First-principles data

formula & space group & theory & energy of mixing from ScPO4 and ScAsO4 in the I41/amd structure [meV/atom] \\
\hline
As1 O8 P1 Sc2 & I-4m2 & GGA-PBE & 5.258 \\